Calculated properties

At the DFT-HSE06 level, the (Ti_Zr–Fᵢ) defect complex in monoclinic ZrO₂ in P2₁/c, #14 (charge -2, spin 1/2, about C1 symmetry, nucleus: Zr with 7 O at 2.03 to 2.33 Å, 3.74 Å from the atom with the most spin) (remark: hardly checked against measurements for such a metal; the isotropic part lacks core polarization) shows a ⁹¹Zr dipolar hyperfine term T (A∥ = a_iso + 2T) of -0.63 MHz.
At the PBEsol on HSE06 geometries level, the (Al_Zr–N_O) defect complex in HfZrO₄ in Pc, #7 (polar orthorhombic phase, Hf and Zr in alternate (001) planes, charge +1, spin 1/2, on the O site with 1 Hf and 2 Zr at a mean 2.11 Å, about C1 symmetry, nucleus: Zr with 7 O at 2.09 to 2.31 Å, 3.13 Å from the atom with the most spin) (remark: the isotropic part lacks core polarization) shows a ⁹¹Zr dipolar hyperfine term T (A∥ = a_iso + 2T) of -3.02 MHz.
At the r²SCAN on HSE06 geometries level, Ga on Al's site next to Zr on Al's site in α-Al2O3 in R-3c (charge 0, spin 1/2, about C1 symmetry, nucleus: Zr with 6 O at 2.00 to 2.19 Å, part of the defect and with the most spin) (remark: hardly checked against measurements for such a metal; this charge is never the stable one; the orbital term is left out, and may be large; the isotropic part lacks core polarization; in a test radical the isotropic part was over 25% off the all-electron value) shows a ⁹¹Zr dipolar hyperfine term T (A∥ = a_iso + 2T) of 25.5 MHz.
At the DD-PBE0 on HSE06 geometries level, Sc on Hf's site next to Zr on Hf's site in monoclinic HfO2 in P21/c (charge 0, spin 1/2, about C1 symmetry, nucleus: Zr with 7 O at 2.02 to 2.28 Å, part of the defect, 3.77 Å from the atom with the most spin) (remark: the isotropic part lacks core polarization) shows a ⁹¹Zr dipolar hyperfine term T (A∥ = a_iso + 2T) of -0.09 MHz.
According to PBEsol on HSE06 geometries, the (Zr_Al–Zr_Al) defect complex in wurtzite AlN in P6₃mc, #186 (charge +1, spin 1/2, about Cs symmetry, nucleus: Zr with 4 N at 2.04 to 2.09 Å, part of the defect and with the most spin, mean of 2 alike) (remark: hardly checked against measurements for such a metal; the orbital term is left out, and may be large; the isotropic part lacks core polarization) has a ⁹¹Zr dipolar hyperfine term T (A∥ = a_iso + 2T) of -23.9 MHz.
According to DD-PBE0 on HSE06 geometries, La on Zr's site next to Y on Zr's site in ZrSiO4 in I41/amd (charge 0, spin 1, about C1 symmetry, nucleus: Zr with 8 O at 2.05 to 2.30 Å, 2.12 Å from the atom with the most spin) (remark: the defect's images may have set the spin's place; the isotropic part lacks core polarization) has a ⁹¹Zr dipolar hyperfine term T (A∥ = a_iso + 2T) of 0.24 MHz.